DFT results

compound  symmetry  system  functional  remark  result
amorphous gallium-zinc oxide (5:1 Ga:Zn)  -  O atom (bonded to 2 Ga and 1 Zn; 3.48 Å from the defect) at interstitial H (charge -1; as a hydroxyl; nearest metals Ga at 2.5 Å, Ga at 2.8 Å, Ga at 2.8 Å, Ga at 2.8 Å and Zn at 3.2 Å)  HSE06 on r²SCAN geometries  such values missed their lab check; a learned potential made the glass; metals trap two of the electrons  ¹⁷O quadrupole coupling C_Q (eQV_zz/h) 5.13 MHz
GaP (gallium phosphide)  -  iridium-for-gallium substitution, overall spin moment 1 μB when the defect charge is +1, 0 μB when it is 0  DD-r²SCAN  the spin is unsure  total mass-weighted distortion ΔQ (+1/0) 3.86 amu^½ Å; maximum atomic displacement between charge states +1 and 0 0.17 Å
alpha-Al2O3  R-3c  Ga on Al's site next to Y on Al's site, charge -1, spin 1/2, about C1 symmetry, nucleus: O with 3 Al at 1.84 to 1.94 Å and 1 Ga at 1.94 Å, 1.94 Å from the atom with the most spin  r²SCAN on HSE06 geometries  this charge is never the stable one; in a test radical the isotropic part was over 25% off the all-electron value  isotropic hyperfine parameter a for ¹⁷O -123 MHz; ¹⁷O dipolar hyperfine coupling T (A∥ = a_iso + 2T) -11.9 MHz
InP (indium phosphide)  -  oxygen-for-phosphorus substitution neighboring phosphorus on the indium site, charge +3, C3v symmetry, local vibrational mode: the 3rd highest of 5 found about its light atoms  r2SCAN meta-GGA  may lie within the host's longitudinal optical band  Δω_harm (¹⁶O → ¹⁸O at the defect O) -1.9 1/cm